DFT results

* hydroxyl-covered monoclinic ZrO<sub>2</sub>(-111) with a bridging OH density of 4.5 × 10¹⁴ cm⁻², surface Zr atom (bonded to 6 O, and to O of the adsorbate; 1.8 Å below the adsorbate-free surface's top heavy atom; one of 2 alike) beside reacted HCOOH (split into CHO2 (on Zr) and H (on O)), 0.75 nm⁻² coverage: r2SCAN on r2SCAN+rVV10 geometries (remark: other products may be lower) net Bader charge of the zirconium atom in the ground state 2.65 e, Bader charge on core-ionised Zr, counting the hole's positive charge 2.70 e, initial-state ΔBE(Zr 3d5/2) range across like atoms (max − min) 0.22 eV
* HfZrO4 in Pc, Si on Hf's site next to interstitial O, polar orthorhombic phase, Hf and Zr in alternate (001) planes, charge 0: DFT-r2SCAN Bader atomic charge at a single Zr site (distance to defect centre: 3.6 Å) 2.68 e, average partial charge from Bader analysis of 2 oxygen atoms 3.8 Å away from the defect center -1.32 e, Bader atomic charge at a single O site (distance to defect centre: 4.5 Å) -1.32 e
* alpha-quartz silica in P3<sub>2</sub>21, Zr substitutional on Si next to a C substitutional on O (Zr<sub>Si</sub>–C<sub>O</sub>), charge +2, atom: Zr with 5 O at 1.88 to 2.57 Å and 1 C at 2.24 Å, part of the defect: DFT-r2SCAN net Bader charge on Zr in the ground state 2.52 e